Simulation summary

[DD-RSH-CAM] cubic Al3InAs4 in P-43m, Na substituting for Al, ordered phase of the alloy (remark: not converged with the cell's size): emission width at 300 K (electron capture at charge -1) = 0.29 eV
[DD-RSH-CAM] Mg3CdTe4 in P-43m, P on Mg's site, an ordered alloy: emission width at 300 K (hole capture at charge 0) = 0.52 eV
[hybrid DFT (HSE06)] cubic Al3InP4 in P-43m, Ge substituting for Al, ordered phase of the alloy (remark: this method missed its lab check on levels): emission width at 300 K (hole capture at charge 0) = 0.28 eV
[hybrid DFT (HSE06)] tetragonal Al2SbAs in P-4m2, B substituting for As, ordered phase of the alloy (remark: may be too deep): emission width at 300 K (electron capture at charge -1) = 0.32 eV
[hybrid DFT (HSE06)] ferroelectric LiNbO3 in R3c, Gd on Li's site: emission width at 300 K (hole capture at charge +1) = 0.45 eV
[DD-RSH-CAM] rhombohedral YOF in R-3m, Au substituting for Y: emission width at 300 K (hole capture at charge -2) = 0.75 eV
[DD-RSH-CAM] cubic Al3GaP4 in P-43m, Si substituting for P, ordered phase of the alloy (remark: this method missed its lab check on levels): emission width at 300 K (electron capture at charge 0) = 0.34 eV
[hybrid DFT (HSE06)] rhombohedral TiBaO3, Ni substituting for Ba (remark: this method missed its lab check on levels): emission width at 300 K (electron capture at charge +1) = 0.81 eV
[hybrid DFT (HSE06)] zircon (ZrSiO4), C substituting for Zr: emission width at 300 K (hole capture at charge -1) = 1.21 eV